surface-bound acetylacetonato ligands on Al-terminated Ni2Al3 (10-11), 1.93 nm² cell, acac: acetylacetonate | r2SCAN+rVV10//rev-vdW-DF2 (remark: not checked against measurements) | mean formation energy per adsorbate at 0.5 per nm², referenced to CH4(g), H2O(g) and H2(g): 2.55 eV | mean formation energy per adsorbate at 1.0 per nm², referenced to CH4(g), H2O(g) and H2(g): 2.50 eV | mean formation energy per adsorbate at 1.6 per nm², referenced to CH4(g), H2O(g) and H2(g): 2.52 eV | mean formation energy per adsorbate at 2.1 per nm², referenced to CH4(g), H2O(g) and H2(g): 2.50 eV | mean formation energy per adsorbate at 2.6 per nm², referenced to CH4(g), H2O(g) and H2(g): 2.77 eV | mean formation energy per adsorbate at 3.1 per nm², referenced to CH4(g), H2O(g) and H2(g): 2.94 eV
InGaZnO4 (amorphous, quench rate = 270 K/ps), O atom (bonded to 1 In, 1 Ga and 2 Zn; 3.99 Å from the defect) at an O vacancy (charge +2; the missing O was bonded to 1 In, 1 Ga and 1 Zn; nearest metals Zn at 1.9 Å, In at 2.2 Å, Zn at 2.5 Å, Ga at 3.1 Å and Zn at 3.4 Å) | LAK on r2SCAN geometries (remark: such values missed their lab check; a learned potential made the glass; includes a lasting rearrangement of the glass) | ¹⁷O NMR quadrupolar coupling parameter C_Q: 3.25 MHz
Br2 + GeH2(GeH3)2 → GeH3Br + GeH2Br(GeH3) (in water), undissociated molecules at 1 mol/L in pure water, no explicit solvent | ωB97M-V/C-PCM//B3LYP-D4 (remark: checked against only a few measurements) | ΔG of reaction (25 °C): -228.8 kJ mol⁻¹
zinc-blende aluminum arsenide, Zn at an interstitial site, in the lowest form on its migration path | DFT (r2SCAN) (remark: not checked against measurements) | relaxation volume (charge state +2, electron reservoir at the VBM): 12.6 Å3 | V_rel (q = +2, EF = CBM): 6.3 Å3
near-interface C_O with added H in a-SiO2/a-InGaZnO4 (model 2), 1.9 Å into the amorphous InGaZnO4 from interface 1 | DFT (r2SCAN) (remark: one site in one model; shallow levels aren't counted; the passivant doesn't stay bonded at the defect; includes a wider rearrangement of the stack; its depth differs with its charge) | equilibrium charge state over the entire bandgap of amorphous InGaZnO4: 7 e
amorphous In-Ga-Zn oxide (In:Ga:Zn = 1:3:2), Zn atom (bonded to 4 O; 2.48 Å from the defect) at interstitial H (charge +1; as a hydroxyl; nearest metals Zn at 2.5 Å, Zn at 2.5 Å, In at 2.6 Å, In at 2.7 Å and In at 2.8 Å) | HSE06 on r2SCAN geometries (remark: such values missed their lab check; a learned potential made the glass) | zinc-67 quadrupolar coupling C_Q: 21.0 MHz
rutile-TiO2(110), adsorbate-free, reaction H2S → SH* + H* (dissociative adsorption), 1.15 nm² cell | r2SCAN+rVV10 (remark: sensitive to the slab's thickness) | qB(reacting Ti, TS): 2.32 e | qB(reacting O, TS): -1.12 e | qB(reacting S, TS): -0.31 e | qB(reacting H, TS): 0.40 e
V_In near the Al2O3/In0.5Ga0.5As(001) interface (As-terminated In0.5Ga0.5As), 2.3 Å into the In0.5Ga0.5As from interface 2, the lower As-terminated (001) face of In0.5Ga0.5As against Al2O3, at a site bonded to 4 As | hybrid DFT (HSE06) (remark: one site in one model; the defect moves or rebonds away from this site; this method missed its lab check) | isotropic 69Ga hyperfine parameter at the most spin-polarized atom in charge state 0: 2958.7 MHz
amorphous In-Ga-O with In:Ga = 1:5, O atom (bonded to 3 Ga at 1.81 to 2.11 Å), defect-free, quenched sample 6 | HSE06 on r2SCAN geometries (remark: such values missed their lab check; a learned potential made the glass) | ¹⁷O NMR quadrupolar coupling parameter C_Q: 4.56 MHz
Ge(111) with each topmost Ge atom capped by a single H, those unreacted Ge-H bonds that were held in place (4 per cell) around the step Ge-H* + SiMe3(NMe2) → Ge-SiMe3* + HNMe2, 1.2 nm² cell | finite-field PBEsol (remark: not checked against measurements; the product may have lower forms; each bond is taken as a local mode) | total IR intensity of their stretching modes after the reaction step (electric field normal to the surface): 75 km/mol
ZrO2 in the antipolar Pbca structure with a cation-site Sn doping level of 6.25%, clamped to the polar phase's (111) plane at 0% biaxial strain, in its own lowest orientation, one quasi-random Zr30Sn2O64 cell | DFT-PBEsol (remark: not checked against measurements) | shortest pseudocubic lattice parameter: 5.031 Å | intermediate pseudocubic lattice constant: 5.074 Å | longest pseudocubic lattice parameter: 5.253 Å
Ta(NH2)3I2 + NH3 → Ta(NH2)4I + HI protolysis transition state in the gas phase, singlet path | ωB97X-D3(BJ) | breaking Ta–I bond length: 4.21 Å | Ta–I Mayer BO (bond being broken): 0.07 | breaking H–N bond length: 1.68 Å | H–N Mayer BO (bond being broken): 0.16 | Ta-N distance (forming bond): 2.06 Å | Mayer bond index for the forming Ta-N bond: 0.96
surface reaction TiF4(ad) → TiF3(ad) + F(ad) on the Si termination of C54-TiSi2(111) in the presence of 5.9 preadsorbed I atoms per nm², 1.36 nm² cell | harmonic transition-state theory on RPBE//rev-vdW-DF2 (remark: the layer has a lower arrangement that the search missed; the surface itself rearranges; a lower path, on which other bonds change too, may exist; DFT didn't follow the whole path; may be too fast, as any rise to the separated fragments isn't counted; the reactant is unbound in this method, so this means little) | log10 of the rate constant of the forward reaction in s⁻¹ at 200 °C: -22.2 | log10 of the rate constant of the forward reaction in s⁻¹ at 300 °C: -16.6 | log10 of the rate constant of the forward reaction in s⁻¹ at 400 °C: -12.6
InMe3 adsorbed on chlorinated α-Al2O3(0001), with 5.1 terminal Cl and 5.1 bridging OH per nm², coverage 0.73 per nm², reacted: split into InC2H6Cl (with Cl from the surface, on Cl) and CH3 (on Al), 1 In-C bond opened | HSE06-D3//r2SCAN+rVV10 (remark: not checked against measurements; other products may be lower) | adsorption energy of the reacted state relative to the gas-phase molecule (negative if exothermic): -1.04 eV
Ir in place of one Si atom in the top plane of the Si/Ti-terminated TiSi(210) surface, axes b < c < a | rev-vdW-DF2 | Ir height above the topmost atoms of the clean surface: 0.08 Å | Ir displacement from the ideal lattice site: 0.08 Å | Ir–Si NN distance: 2.48 Å | Ir–Ti NN distance: 2.48 Å | net charge on iridium (Bader partitioning): -1.52 e | maximal displacement magnitude among host atoms: 0.11 Å
gas-phase dissociative ionization e⁻ + SnCl3(OEt) → SnCl2(OEt)⁺ + Cl + 2 e⁻ | CCSD(T)//ωB97X-D3(BJ) (remark: not checked against measurements) | reaction threshold energy from thermochemistry at 0 K: 11.79 eV
monoclinic HfO2 in P21/c, Si on Hf's site next to Ta on Hf's site, charge 0, spin 1/2, about C1 symmetry, nucleus: O with 1 Si at 1.70 Å and 2 Hf at 2.13 Å, 1.7 Å from the atom with the most spin | r2SCAN on HSE06 geometries (remark: in a test radical the isotropic part was over 25% off the all-electron value) | ¹⁷O isotropic hyperfine coupling constant: -29.6 MHz | anisotropic ¹⁷O hyperfine coupling constant b (A∥ = a + 2b): -7.23 MHz
a single Sn adatom at a B step (with a triangular microfacet) of Rh(111) | transition-state theory on r2SCAN+rVV10 with PBEsol's prefactor (remark: this method missed its lab check on barriers; the slab's magnetism may be an artefact) | hopping rate per path along the step edge, at its foot, at 25 °C: 52000 s⁻¹ | hopping rate per path along the step edge, at its foot, at 100 °C: 1.7e+06 s⁻¹ | hopping rate per path along the step edge, at its foot, at 250 °C: 8.7e+07 s⁻¹ | hopping rate per path along the step edge, at its foot, at 400 °C: 7.8e+08 s⁻¹
amorphous phase of In-Ga-Zn-O with 3:1:2 cation stoichiometry, In atom (with a share of the trapped electrons; neighbours O at 2.17, 2.18, 2.19 and 2.20 Å; H at 2.41 Å; nearest metal Ga at 2.71 Å; 2.07 Å from the defect) at an O vacancy with one H 2.3 Å away (charge -1; as H on metal; the missing O was bonded to 3 In and 1 Ga; the metals nearest to the vacant site are Ga at 1.8 Å, In at 2.1 Å, In at 2.3 Å, In at 2.7 Å and Zn at 3.0 Å) | DFT (r2SCAN) (remark: not checked against measurements; a learned potential made the glass; the structure isn't a minimum in HSE06; it may ionize in a larger cell; metals trap two of the electrons, and in HSE06 such forms are almost never as stable as charge +1; without the cell's charged background, about 0.2 eV higher per unit of positive charge; with the core hole its sign may differ) | ΔEB(In 1s, initial state) with respect to the pristine-film In average: -0.17 eV | In 1s binding energy shift in the initial-state approximation, relative to the same atom without the defect: 0.05 eV
niobium disilicide (NbSi2) in P6222, hexagonal, C40 structure, in shear on (0001) along [-12-10], other stresses relaxed | DFT (r2SCAN) | shear force per unit deformed area at 21% shear strain: 23.2 GPa | shear force per unit deformed area at 21.4% shear strain: 23.1 GPa | shear force per unit deformed area at 21.9% shear strain: 23.0 GPa | shear force per unit deformed area at 22.3% shear strain: 22.8 GPa | shear force per unit deformed area at 22.8% shear strain: 21.6 GPa | shear force per unit deformed area at 24.5% shear strain: 6.65 GPa
Se vacancy plus one F atom near the interface of amorphous HfO2 on monolayer WSe2, 1.6 Å into the monolayer WSe2 from interface 1 | TASK (remark: one site in one model; shallow levels aren't counted; includes a wider rearrangement of the stack; its depth differs with its charge) | stable defect charge at EC − EF = 0 in 1L WSe2: -2 e
Ti_Ga-doped α-Ga2O3 (R-3c) at 3.12% Ga-site occupancy (1.3×10^21 cm^-3), periodic array of neutral dopants, at the undoped r2SCAN lattice, site symmetry 1, no spin-orbit coupling | LAK on r2SCAN geometries (remark: not checked against measurements; another form is close in energy, and other methods may prefer it) | E − E_VBM of the second-lowest minority-spin Ti d level in the conduction band, band average: 6.51 eV | minimum of the second-lowest minority-spin Ti d-derived conduction-band level relative to the valence band maximum: 6.44 eV | top of the second-lowest minority-spin d level of Ti in the conduction band relative to EV: 6.56 eV | occupation of the second-lowest resonant Ti d level in the conduction band, spin-minority channel: 0.0 % | Ti-projected weight of the second-lowest minority-spin Ti d level in the conduction band: 75 %
platinum silicide (PtSi) in Pnma, orthorhombic, MnP-type structure, axes b < a < c, in shear on (010) along [001], other stresses relaxed | DFT (r2SCAN) (remark: in r2SCAN the structure is unstable, or nearly so, even before it's strained) | interatomic distance of the Si-Si neighbours stretched most by the load at 17.5% strain in shear: 3.442 Å | interatomic distance of the Si-Si neighbours stretched most by the load at 19.2% strain in shear: 3.508 Å | interatomic distance of the Si-Si neighbours stretched most by the load at 21% strain in shear: 3.537 Å
hydroxyl-terminated wurtzite ZnO(0001) with bridging OH at a surface density of 5.6 nm⁻², O atom (in C4H9O; bonded to C, and to 2 Zn of the surface) of the adsorbed product of the step OH* + tBuOH → OtBu* + H2O, coverage 0.92 per nm² | r2SCAN on r2SCAN+rVV10 geometries (remark: the slab has an unscreened polarization field; the product may have lower forms) | Bader charge on O in the ground state: -1.20 e | Bader atomic charge q(O) in the core-hole final state, hole charge counted: -0.74 e | adsorbate's uptake of Bader electrons in response to core ionisation (overstates the charge transfer): 0.29
silicon carbide (SiC) in P63mc, hexagonal, W_Si at the Si core of the basal-plane 30° Shockley partial dislocation, 4H polytype, Burgers vector 1/3⟨1-100⟩, line along ⟨11-20⟩, glide plane (0001), core structure: glide set, with its core atoms paired along the line, one defect per 12.3 Å of line | DFT (r2SCAN) (remark: this method missed its lab check in Si) | dislocation binding energy for a Fermi level 0.44 eV above the valence band maximum, positive if attractive: 0.61 eV | dislocation binding energy for a Fermi level 2.44 eV above the valence band maximum, positive if attractive: 0.79 eV
COOH adsorbed on Ru(10-15) precovered with 8.9 O per nm², 1.35 nm² cell | rev-vdW-DF2 (remark: the search may have missed a lower arrangement of the layer) | shortest O–Ru bond length between adsorbate and surface: 2.17 Å | shortest C–Ru bond length between adsorbate and surface: 2.07 Å | longest intra-adsorbate O-C bond length: 1.32 Å | oxygen–hydrogen bond length in the adsorbate: 0.98 Å
the reaction 10/3 ZrAl3(s) + ZrF4(g) → 13/3 ZrAl2(s) + 4/3 AlF3(s) | rev-vdW-DF2 (remark: this method missed its lab check, putting depositions too far uphill) | electronic energy of reaction: -2.76 eV | free energy change of the reaction at 200 °C, 1 bar of each gas: -1.52 eV | free energy change of the reaction at 300 °C, 1 bar of each gas: -1.28 eV | free energy change of the reaction at 400 °C, 1 bar of each gas: -1.04 eV
α-cristobalite SiO2(101) surface with 4.9 single silanol groups per nm², C atom (in C2H6AlO; bonded to 3 H and O) of the adsorbed product of the step O-AlMe2* + N2O → O-AlMe(OMe)* + N2 (earlier: AlMe3 monomer binds at O-H and loses Me as CH4), coverage 0.61 per nm² | PBEsol ΔSCF on r2SCAN+rVV10 geometries (remark: not checked against measurements; the product may have lower forms) | chemical shift of the carbon 1s binding energy relative to carbon bound to 3 H and Al in vapour-phase trimethylaluminium: 2.25 eV
tetragonal (P42/nmc) ZrO2 co-doped with 3.12 at.% Sr and 3.12 at.% Mo (cation basis), stress-free, one quasi-random Zr30SrMoO64 cell | HSE06 on r2SCAN+rVV10 geometries (remark: not checked against measurements) | calculated Eg (counting any defect levels): 3.74 eV
gaseous BH(OH)2, name: dihydroxyborane | G0W0@ωB97X-D3(BJ)//ωB97X-D3(BJ) | electron binding energy of occupied level 1, numbered downward from the highest with degenerate levels taken together: 12.5 eV | electron binding energy of occupied level 2, numbered downward from the highest with degenerate levels taken together: 12.9 eV | electron binding energy of occupied level 3, numbered downward from the highest with degenerate levels taken together: 14.0 eV | electron binding energy of occupied level 4, numbered downward from the highest with degenerate levels taken together: 14.4 eV | electron binding energy of occupied level 5, numbered downward from the highest with degenerate levels taken together: 15.9 eV | electron binding energy of occupied level 6, numbered downward from the highest with degenerate levels taken together: 18.9 eV
bilayer of GaSe-type GaInSe2 (Se-In-Ga-Se from the bottom) on SnSe2 in AbC BaaB stacking, sites lettered from the bottom, anions in capitals, strained to a common lattice | DFT (LDA) (remark: not checked against measurements) | energy relative to AbC AccA stacking: 16.28 meV per unit cell | vdW gap d_vdW (atomic plane to atomic plane): 2.928 Å | out-of-plane potential difference (top minus bottom, in vacuum): 268.3 mV | rigid-layer shear (C) mode frequency: 13.9 1/cm | layer-breathing phonon frequency with the layers treated as rigid: 25.2 1/cm
isolated Ru adatom on Au(111) under 1.5% biaxial tensile strain | transition-state theory on r2SCAN+rVV10 (remark: not checked against measurements) | per-path rate constant for hopping in the lowest-barrier direction at 25 °C: 4.2e+10 s⁻¹ | per-path rate constant for hopping in the lowest-barrier direction at 100 °C: 9.6e+10 s⁻¹